First-principles data

- SmHgW2O8 [P-1]: r2SCAN+rVV10 formation energy -2.47 eV/atom
- π-SnSe: r2SCAN formation energy -0.44 eV/atom [experiment: SnSe (Pnma): formation enthalpy = -88.7 kJ/mol, or -0.46 eV/atom (298.15 K)]
- Pt2GeP2S [P21, no. 4]: HSE06 formation energy -0.76 eV/atom
- Bi4SnK8 [Fd-3m, no. 227]: r2SCAN+rVV10 formation energy -0.52 eV/atom
- HfBaP2 [I-42d, no. 122]: HSEsol formation energy -1.03 eV/atom
- Cu9Al3Sn [P-43m]: r2SCAN formation energy -0.13 eV/atom
- Mg2SrN2 [P-3m1, no. 164]: HSE06 formation energy -0.71 eV/atom
- AlBa3N3 [P21/c, no. 14]: r2SCAN formation energy -0.89 eV/atom
- Th3Si2Se [Immm, no. 71]: r2SCAN formation energy -1.16 eV/atom
- LiCsSi2Te3 [R3, no. 146]: PBEsol formation energy -0.28 eV/atom
- PbO [R3, no. 146]: r2SCAN formation energy -1.21 eV/atom [experiment: PbO (phase not stated): formation enthalpy = -219.2 kJ/mol, or -1.136 eV/atom (298 K)]
- Hf5Si3 [I4/mcm, no. 140]: r2SCAN formation energy -0.74 eV/atom [experiment: Hf5Si3 (P63/mcm): formation enthalpy = -133.5 kcal/mol (298 K)]
- Pd2Pt3Se5 [P-43m]: r2SCAN formation energy -0.30 eV/atom
- WVYNaO6 [P21, no. 4]: r2SCANh formation energy -2.84 eV/atom
- W3B2C2 [P63/mmc, no. 194]: r2SCAN formation energy -0.26 eV/atom
- TiMo3N4 [P63mc]: r2SCAN formation energy -0.81 eV/atom
- Co4K3As4 [I-43m, no. 217]: r2SCAN formation energy -0.19 eV/atom
- PdRb16Ge7Cl46 [I4/mmm, no. 139]: r2SCAN+rVV10 formation energy -1.70 eV/atom
- Cd4SiAs4 [I41/amd, no. 141]: r2SCAN+rVV10 formation energy -0.03 eV/atom
- Cr3LaO6 [Pnma, no. 62]: r2SCAN+U formation energy -2.73 eV/atom
- GaNbSi [Cmcm, no. 63]: rev-vdW-DF2 formation energy -0.44 eV/atom
- Y2N [R-3m]: optB86b-vdW formation energy -1.23 eV/atom
- BeAg2SiTeSe3 [P1, no. 1]: r2SCAN formation energy -0.40 eV/atom
- Al2IrRe2 [I4/mmm, no. 139]: r2SCAN formation energy -0.60 eV/atom